Calculated properties

Q: What does r2SCAN meta-GGA give for SnWO4 (Pna21)?
A: The formation energy is -2.0 eV atom⁻¹.
Experimentally, SnWO4 (phase not stated) has a formation enthalpy of -1163 kJ/mol (298 K).

Q: What does r2SCAN meta-GGA give for Ac$_{6}$IrO$_{12}$ (No. 148)?
A: The formation energy is -3.1 eV atom⁻¹.

Q: What does r2SCAN+rVV10 give for Ba$_{2}$VBr$_{6}$ (No. 14)?
A: The formation energy is -2.1 eV atom⁻¹.

Q: What does HSE06+D3 give for chalcopyrite InGaP2 (I-42d)?
A: The formation energy is -0.4 eV atom⁻¹.